Computed values

Within r²SCAN, 57Fe Mössbauer spectroscopy of filled skutterudite Fe4PrP12 is found to have an iron isomer shift referenced to α-Fe foil of 0.03 mm/s, a Fe Mössbauer ΔE_Q of 0.45 mm/s, an EFG V_zz (Fe) of 2.68 ×10²¹ V/m² and a quadrupole asymmetry parameter for iron of 0.00.